Computed values

We ran LDA on OsRu8As6 (R-3) (remark: doubtful: it includes the strain energy of another functional's geometry) and found that its energy of mixing ΔE_mix (reference states: Ru3As2 and Os3As2, both in space group P-3m1) is 0.162 meV per atom.